Relaxed structures from a DFT study of interstitial Ge at the Lomer edge dislocation in Si (Fd-3m)

They can include metastable forms and reference structures, such as a clean host or a free molecule. Learned potentials proposed many of the starting structures, and made any amorphous part.

The defect in the dipole's cell (GeSi560, charge -2), relaxed in r2SCAN:
561
Lattice="19.118 -19.3038 -1.9265 19.1181 19.3038 1.9234 0 0 15.3992" pbc="T T T"
Si 19.208 -17.245 -0.004
Si 21.223 -15.862 -0.004
Si 17.393 -15.843 -0.004
Si 15.89 -11.693 0.001
Si 19.631 -11.74 -0.003
Si 23.476 -11.726 -0.002
Si 12.125 -11.569 0
Si 25.456 -10.357 -0.001
Si 14.048 -10.303 -0.001
Si 17.779 -10.327 -0.001
Si 21.554 -10.344 -0.003
Si 8.28 -6.474 -0.001
Si 12.12 -6.475 -0.001
Si 15.83 -6.312 -0.002
Si 19.533 -6.195 -0.003
Si 23.397 -6.162 -0.002
Si 27.352 -6.023 0.002
Si 31.275 -6.029 0.002
Si 10.2 -5.239 -0.001
Si 6.497 -5.024 -0.001
Si 13.902 -5.024 -0.002
Si 17.581 -4.815 -0.002
Si 21.394 -4.8 -0.001
Si 25.286 -4.73 0.001
Si 33.341 -4.737 -0.001
Si 29.309 -4.552 0.015
Si 9.01 -1.243 -0.002
Si 11.392 -1.242 -0.001
Si 5.418 -0.763 -0.001
Si 14.979 -0.762 -0.003
Si 1.547 -0.706 -0.001
Si 18.841 -0.706 -0.003
Si 22.706 -0.666 -0.002
Si 35.907 -0.665 -0.004
Si 26.64 -0.541 0.009
Si 31.958 -0.548 0.001
Si 18.866 -18.589 1.92
Si 17.58 -14.489 1.923
Si 21.4 -14.492 1.922
Si 19.532 -13.108 1.922
Si 23.401 -13.13 1.922
Si 15.815 -13.01 1.927
Si 10.198 -9.019 1.924
Si 14.052 -9.017 1.923
Si 17.784 -8.988 1.923
Si 21.555 -8.954 1.921
Si 25.459 -8.919 1.925
Si 29.321 -8.915 1.922
Si 8.268 -7.752 1.923
Si 12.129 -7.752 1.923
Si 15.894 -7.627 1.923
Si 19.628 -7.564 1.922
Si 23.471 -7.565 1.922
Si 27.387 -7.463 1.932
Si 10.2 -3.992 1.924
Si 6.591 -3.722 1.923
Si 13.81 -3.721 1.923
Si 17.388 -3.457 1.922
Si 21.205 -3.429 1.923
Si 25.145 -3.332 1.926
Si 33.477 -3.342 1.924
Si 8.512 -2.477 1.923
Si 11.888 -2.477 1.924
Si 4.996 -2.096 1.924
Si 15.405 -2.095 1.923
Si 19.194 -2.047 1.923
Si 23.043 -2.012 1.926
Si 35.581 -2.019 1.922
Si 31.577 -1.898 1.93
Si 7.946 1.9 1.923
Si 12.443 1.9 1.923
Si 3.948 2.027 1.923
Si 16.429 2.032 1.921
Si 20.277 2.065 1.92
Si 34.528 2.098 1.923
Si 24.012 2.173 1.874
Si 30.994 2.441 1.941
Si 27.596 2.467 1.931
Si 10.196 3.117 1.923
Si 6.051 3.348 1.923
Si 14.334 3.351 1.922
Si 18.273 3.442 1.923
Si 22.054 3.514 1.898
Si 25.68 3.725 1.915
Si 32.91 3.703 1.924
Si 29.303 3.965 1.928
Si 8.261 7.493 1.923
Si 12.129 7.49 1.922
Si 16.038 7.566 1.917
Si 19.868 7.574 1.918
Si 23.61 7.622 1.921
Si 27.381 7.738 1.923
Si 10.197 8.939 1.923
Si 14.067 8.926 1.913
Si 17.951 8.962 1.919
Si 21.723 8.984 1.92
Si 25.458 9.004 1.922
Si 29.313 9.003 1.923
Si 23.687 12.993 1.922
Si 16.114 13.141 1.924
Si 19.981 13.112 1.923
Si 18.118 14.5 1.924
Si 21.935 14.488 1.923
Si 29.312 -3.09 1.959
Si 27.014 -1.864 1.96
Si 19.204 -17.246 3.848
Si 21.221 -15.864 3.847
Si 17.388 -15.845 3.848
Si 15.891 -11.691 3.848
Si 19.631 -11.74 3.848
Si 23.476 -11.727 3.847
Si 12.124 -11.569 3.848
Si 25.455 -10.359 3.847
Si 14.047 -10.303 3.848
Si 17.78 -10.326 3.848
Si 21.554 -10.344 3.847
Si 8.283 -6.476 3.848
Si 12.121 -6.476 3.848
Si 15.83 -6.312 3.847
Si 19.533 -6.195 3.846
Si 23.398 -6.163 3.845
Si 31.336 -6.083 3.817
Si 10.202 -5.24 3.848
Si 6.502 -5.025 3.848
Si 13.902 -5.024 3.848
Si 17.579 -4.813 3.848
Si 21.39 -4.796 3.85
Si 33.392 -4.753 3.842
Si 25.288 -4.732 3.848
Si 29.41 -4.633 3.825
Si 9.01 -1.244 3.847
Si 11.39 -1.243 3.848
Si 5.425 -0.761 3.848
Si 14.969 -0.761 3.847
Si 1.56 -0.704 3.847
Si 18.819 -0.701 3.845
Si 22.663 -0.656 3.842
Si 35.93 -0.662 3.842
Si 26.422 -0.413 3.785
Si 7.556 0.549 3.848
Si 12.839 0.552 3.848
Si 3.618 0.673 3.848
Si 16.766 0.684 3.846
Si 20.621 0.724 3.848
Si 34.109 0.762 3.844
Si 24.378 0.883 3.788
Si 10.195 4.58 3.848
Si 6.176 4.747 3.848
Si 14.209 4.748 3.847
Si 18.096 4.813 3.847
Si 21.894 4.842 3.843
Si 25.596 5.018 3.847
Si 29.305 5.22 3.848
Si 8.236 6.045 3.848
Si 12.154 6.045 3.847
Si 16.103 6.173 3.846
Si 19.952 6.215 3.846
Si 23.67 6.31 3.847
Si 27.386 6.46 3.847
Si 31.226 6.457 3.848
Si 17.963 10.347 3.843
Si 21.73 10.319 3.845
Si 25.463 10.289 3.847
Si 14.079 10.352 3.833
Si 16.052 11.728 3.84
Si 19.889 11.74 3.845
Si 23.621 11.678 3.846
Si 12.169 11.795 3.83
Si 22.129 15.846 3.847
Si 18.305 15.871 3.848
Si 20.32 17.254 3.847
Si 27.376 -6.019 3.863
Si 31.993 -0.574 3.861
Si 28.08 1.205 3.853
Si 30.468 1.174 3.853
Si 33.004 5 3.853
Si 18.866 -18.589 5.776
Si 17.58 -14.489 5.772
Si 21.4 -14.492 5.772
Si 19.532 -13.108 5.772
Si 23.401 -13.13 5.772
Si 15.815 -13.009 5.77
Si 10.198 -9.018 5.773
Si 14.052 -9.016 5.772
Si 17.785 -8.987 5.772
Si 21.557 -8.952 5.772
Si 25.456 -8.923 5.772
Si 29.324 -8.918 5.772
Si 8.268 -7.751 5.774
Si 12.129 -7.751 5.773
Si 15.895 -7.626 5.773
Si 19.63 -7.563 5.772
Si 23.474 -7.563 5.772
Si 27.387 -7.478 5.772
Si 10.203 -3.994 5.774
Si 6.603 -3.725 5.774
Si 13.803 -3.723 5.773
Si 17.365 -3.458 5.772
Si 21.146 -3.426 5.772
Si 24.998 -3.361 5.772
Si 33.696 -3.38 5.771
Si 29.844 -3.342 5.773
Si 8.518 -2.478 5.773
Si 11.885 -2.477 5.774
Si 5.017 -2.096 5.774
Si 15.39 -2.094 5.773
Si 19.157 -2.043 5.773
Si 22.967 -2.014 5.773
Si 31.847 -1.999 5.771
Si 35.702 -2.024 5.771
Si 26.514 -1.622 5.771
Ge 28.832 -1.217 5.776
Si 7.946 1.9 5.774
Si 12.442 1.901 5.774
Si 3.946 2.027 5.774
Si 16.428 2.033 5.773
Si 20.274 2.068 5.773
Si 24.027 2.149 5.773
Si 34.523 2.094 5.771
Si 30.963 2.427 5.773
Si 27.602 2.459 5.772
Si 10.196 3.118 5.773
Si 6.051 3.348 5.773
Si 14.333 3.351 5.774
Si 18.27 3.446 5.773
Si 22.066 3.497 5.773
Si 25.682 3.714 5.772
Si 32.891 3.683 5.772
Si 29.295 3.97 5.772
Si 8.262 7.492 5.773
Si 12.131 7.489 5.773
Si 16.035 7.571 5.773
Si 19.867 7.576 5.773
Si 23.609 7.622 5.772
Si 27.38 7.737 5.772
Si 10.2 8.936 5.773
Si 14.063 8.934 5.771
Si 17.95 8.965 5.772
Si 21.722 8.986 5.772
Si 25.458 9.004 5.772
Si 29.312 9.003 5.772
Si 23.695 12.99 5.771
Si 16.145 13.124 5.763
Si 19.997 13.106 5.769
Si 18.142 14.497 5.771
Si 21.948 14.488 5.772
Si 19.208 -17.245 7.7
Si 21.223 -15.862 7.698
Si 17.393 -15.843 7.699
Si 15.89 -11.692 7.695
Si 19.631 -11.74 7.697
Si 23.476 -11.727 7.697
Si 12.125 -11.568 7.696
Si 25.455 -10.359 7.697
Si 14.048 -10.302 7.697
Si 17.78 -10.326 7.696
Si 21.555 -10.343 7.696
Si 8.283 -6.476 7.699
Si 12.122 -6.476 7.698
Si 15.83 -6.312 7.699
Si 19.533 -6.195 7.698
Si 23.398 -6.163 7.698
Si 31.336 -6.083 7.728
Si 27.376 -6.019 7.68
Si 10.202 -5.24 7.699
Si 6.503 -5.025 7.699
Si 13.902 -5.024 7.699
Si 17.579 -4.814 7.697
Si 21.39 -4.796 7.695
Si 33.391 -4.751 7.701
Si 25.288 -4.732 7.695
Si 29.41 -4.634 7.72
Si 9.01 -1.244 7.699
Si 11.39 -1.243 7.7
Si 5.425 -0.761 7.701
Si 14.969 -0.761 7.699
Si 1.56 -0.704 7.702
Si 18.819 -0.701 7.701
Si 22.662 -0.656 7.703
Si 35.931 -0.662 7.7
Si 31.993 -0.575 7.682
Si 7.556 0.549 7.699
Si 12.839 0.552 7.699
Si 3.618 0.673 7.7
Si 16.766 0.684 7.7
Si 20.62 0.725 7.699
Si 34.109 0.762 7.698
Si 28.08 1.205 7.691
Si 30.468 1.174 7.692
Si 10.195 4.581 7.699
Si 6.176 4.747 7.699
Si 14.21 4.748 7.699
Si 18.097 4.814 7.699
Si 21.894 4.842 7.703
Si 25.596 5.018 7.697
Si 33.004 5 7.691
Si 29.305 5.22 7.696
Si 8.236 6.045 7.699
Si 12.155 6.046 7.699
Si 16.103 6.174 7.7
Si 19.953 6.216 7.7
Si 23.67 6.31 7.698
Si 27.386 6.46 7.697
Si 31.226 6.457 7.696
Si 21.729 10.321 7.698
Si 25.462 10.289 7.697
Si 14.07 10.367 7.699
Si 17.96 10.352 7.699
Si 16.049 11.737 7.699
Si 19.887 11.743 7.698
Si 23.621 11.679 7.697
Si 12.155 11.815 7.699
Si 22.163 15.842 7.698
Si 18.389 15.86 7.698
Si 20.369 17.253 7.697
Si 26.422 -0.413 7.759
Si 24.378 0.883 7.757
Si 18.854 -18.591 9.623
Si 17.583 -14.486 9.623
Si 21.401 -14.491 9.623
Si 19.534 -13.106 9.623
Si 23.402 -13.129 9.622
Si 15.821 -13.003 9.622
Si 10.199 -9.018 9.623
Si 14.052 -9.017 9.623
Si 17.784 -8.989 9.622
Si 21.555 -8.953 9.622
Si 25.459 -8.919 9.619
Si 29.321 -8.915 9.621
Si 8.269 -7.751 9.624
Si 12.13 -7.752 9.623
Si 15.894 -7.627 9.623
Si 19.628 -7.565 9.622
Si 23.472 -7.565 9.621
Si 27.387 -7.463 9.612
Si 10.2 -3.993 9.624
Si 6.591 -3.722 9.624
Si 13.81 -3.722 9.624
Si 17.388 -3.457 9.622
Si 21.205 -3.429 9.622
Si 25.145 -3.332 9.617
Si 33.478 -3.342 9.62
Si 29.312 -3.091 9.586
Si 8.512 -2.478 9.624
Si 11.888 -2.478 9.624
Si 4.996 -2.097 9.625
Si 15.404 -2.096 9.622
Si 19.194 -2.048 9.622
Si 23.043 -2.013 9.618
Si 35.582 -2.018 9.622
Si 27.015 -1.865 9.583
Si 31.577 -1.898 9.614
Si 7.947 1.9 9.624
Si 12.444 1.9 9.625
Si 3.948 2.027 9.625
Si 16.429 2.032 9.626
Si 20.276 2.067 9.626
Si 34.528 2.098 9.62
Si 30.994 2.441 9.604
Si 27.596 2.468 9.613
Si 10.197 3.118 9.625
Si 6.052 3.349 9.624
Si 14.334 3.352 9.626
Si 18.271 3.445 9.625
Si 22.053 3.514 9.648
Si 25.68 3.726 9.63
Si 32.91 3.703 9.619
Si 29.303 3.965 9.616
Si 8.262 7.493 9.624
Si 12.131 7.49 9.625
Si 16.035 7.572 9.626
Si 19.867 7.576 9.626
Si 23.61 7.623 9.623
Si 27.381 7.739 9.621
Si 10.2 8.937 9.624
Si 14.063 8.935 9.627
Si 17.95 8.966 9.626
Si 21.722 8.986 9.623
Si 25.458 9.005 9.623
Si 29.313 9.004 9.621
Si 23.695 12.991 9.624
Si 16.144 13.126 9.633
Si 19.997 13.107 9.626
Si 18.142 14.498 9.625
Si 21.948 14.488 9.623
Si 24.012 2.173 9.671
Si 19.203 -17.247 11.547
Si 21.221 -15.863 11.547
Si 17.39 -15.843 11.547
Si 15.893 -11.69 11.548
Si 19.632 -11.739 11.547
Si 23.477 -11.725 11.546
Si 12.126 -11.569 11.548
Si 25.456 -10.356 11.545
Si 10.198 -10.298 11.549
Si 14.048 -10.303 11.548
Si 17.782 -10.325 11.548
Si 21.555 -10.343 11.547
Si 8.28 -6.475 11.549
Si 12.12 -6.475 11.548
Si 15.83 -6.312 11.548
Si 19.533 -6.196 11.547
Si 23.397 -6.162 11.546
Si 27.352 -6.023 11.542
Si 31.275 -6.029 11.543
Si 10.2 -5.24 11.548
Si 6.497 -5.024 11.549
Si 13.902 -5.024 11.548
Si 17.581 -4.815 11.547
Si 21.394 -4.801 11.546
Si 25.286 -4.73 11.542
Si 33.341 -4.737 11.546
Si 29.309 -4.552 11.529
Si 9.01 -1.243 11.548
Si 11.392 -1.242 11.549
Si 5.418 -0.763 11.55
Si 14.979 -0.762 11.548
Si 1.547 -0.706 11.55
Si 18.841 -0.706 11.548
Si 22.706 -0.666 11.546
Si 35.908 -0.665 11.547
Si 26.64 -0.541 11.535
Si 31.958 -0.548 11.542
Si 7.553 0.548 11.549
Si 12.845 0.55 11.548
Si 3.611 0.671 11.549
Si 16.78 0.68 11.548
Si 20.646 0.72 11.546
Si 24.499 0.787 11.547
Si 34.096 0.765 11.544
Si 28.104 1.243 11.541
Si 30.49 1.235 11.544
Si 10.195 4.581 11.549
Si 6.177 4.748 11.549
Si 33.012 5.009 11.543
Si 29.31 5.222 11.539
Si 8.237 6.045 11.549
Si 27.392 6.465 11.547
Si 31.229 6.46 11.545
Si 21.73 10.321 11.549
Si 25.464 10.29 11.548
Si 23.622 11.679 11.549
Si 22.129 15.846 11.548
Si 18.305 15.871 11.549
Si 20.321 17.254 11.548
Si 14.21 4.749 11.55
Si 18.097 4.814 11.551
Si 21.889 4.852 11.567
Si 25.598 5.028 11.55
Si 12.155 6.046 11.55
Si 16.103 6.174 11.551
Si 19.948 6.222 11.558
Si 23.669 6.315 11.551
Si 14.078 10.353 11.564
Si 17.961 10.352 11.552
Si 16.05 11.731 11.556
Si 19.888 11.742 11.55
Si 12.169 11.795 11.567
Si 18.854 -18.591 13.472
Si 17.583 -14.487 13.471
Si 21.402 -14.491 13.471
Si 19.533 -13.107 13.471
Si 23.403 -13.128 13.471
Si 15.821 -13.004 13.473
Si 10.198 -9.018 13.474
Si 14.052 -9.017 13.473
Si 17.784 -8.989 13.474
Si 21.556 -8.952 13.472
Si 25.454 -8.922 13.472
Si 29.313 -8.912 13.472
Si 8.267 -7.75 13.474
Si 12.129 -7.751 13.474
Si 15.894 -7.627 13.473
Si 19.628 -7.564 13.472
Si 23.472 -7.563 13.472
Si 27.379 -7.466 13.472
Si 10.2 -3.992 13.473
Si 6.59 -3.721 13.473
Si 13.812 -3.721 13.473
Si 17.392 -3.458 13.472
Si 21.212 -3.431 13.471
Si 25.157 -3.336 13.471
Si 33.464 -3.34 13.472
Si 29.306 -3.105 13.472
Si 8.511 -2.477 13.473
Si 11.889 -2.478 13.474
Si 4.993 -2.097 13.474
Si 15.408 -2.097 13.472
Si 19.2 -2.05 13.472
Si 23.054 -2.017 13.472
Si 35.572 -2.019 13.471
Si 27.045 -1.883 13.472
Si 31.567 -1.894 13.472
Si 7.946 1.9 13.473
Si 12.447 1.899 13.473
Si 3.945 2.026 13.474
Si 16.438 2.03 13.473
Si 20.291 2.06 13.471
Si 24.077 2.112 13.472
Si 34.521 2.096 13.471
Si 27.613 2.471 13.471
Si 30.99 2.463 13.472
Si 10.197 3.116 13.473
Si 6.05 3.348 13.473
Si 14.339 3.349 13.474
Si 18.282 3.44 13.472
Si 22.094 3.475 13.472
Si 25.691 3.721 13.471
Si 32.914 3.71 13.471
Si 29.305 3.984 13.471
Si 8.262 7.494 13.474
Si 12.128 7.491 13.475
Si 16.036 7.568 13.48
Si 19.859 7.588 13.475
Si 23.609 7.63 13.473
Si 27.386 7.739 13.472
Si 10.197 8.94 13.474
Si 14.066 8.927 13.484
Si 17.944 8.971 13.477
Si 21.72 8.989 13.474
Si 25.461 9.005 13.473
Si 23.687 12.993 13.473
Si 16.114 13.141 13.475
Si 19.981 13.112 13.474
Si 18.118 14.5 13.473
Si 21.935 14.488 13.473
Si 7.553 0.548 15.398
Si 12.845 0.551 15.398
Si 3.611 0.671 15.398
Si 16.78 0.68 15.397
Si 20.646 0.72 15.397
Si 24.498 0.787 15.397
Si 34.096 0.765 15.397
Si 28.104 1.244 15.401
Si 30.49 1.235 15.401
Si 10.194 4.58 15.398
Si 6.176 4.747 15.397
Si 14.21 4.748 15.397
Si 18.102 4.808 15.396
Si 21.89 4.85 15.378
Si 25.599 5.027 15.394
Si 33.012 5.008 15.4
Si 29.31 5.221 15.405
Si 8.236 6.045 15.398
Si 12.153 6.045 15.398
Si 16.11 6.164 15.397
Si 19.95 6.218 15.388
Si 23.67 6.313 15.393
Si 27.392 6.464 15.397
Si 31.229 6.459 15.398
Si 21.724 10.324 15.398
Si 25.461 10.291 15.397
Si 14.056 10.376 15.398
Si 17.95 10.359 15.4
Si 16.036 11.742 15.399
Si 19.88 11.745 15.398
Si 23.618 11.68 15.397
Si 12.133 11.835 15.398
Si 22.124 15.846 15.398
Si 18.296 15.871 15.398
Si 20.315 17.253 15.397
